Computed values

Formula, System, Method, Remark, Adsorption-induced change in the spin magnetic moment of the ferromagnetic slab [μB per molecule]
bare Ni(111), "ordered monolayer of the alcohol C8H18O (R-OH → RO* + ½ H2, R = octyl), 4.81 molecules per nm², 1 per cell", r2SCAN+rVV10 on rev-vdW-DF2 geometries, not checked against measurements; uncertain by about 0.2 μB, -0.4